Calculated properties

orthorhombic O7SrV3 in Pnma, No. 62, 2p3/2 core orbital of vanadium | r²SCAN+U | core-level binding energy referenced to the VBM 516.92 eV
B-O5Ta2, 1s core orbital of oxygen | HSE06 hybrid DFT | core-level binding energy referenced to the VBM 526.59 eV
thortveitite-type In2O7Si2, 3d5/2 core orbital of indium | HSE06 hybrid DFT | core-level binding energy referenced to the VBM 439.42 eV
monoclinic AgAsO5Sn in C2/c, No. 15, 3d5/2 core orbital of arsenic | HSE06 hybrid DFT | core-level binding energy referenced to the VBM 42.92 eV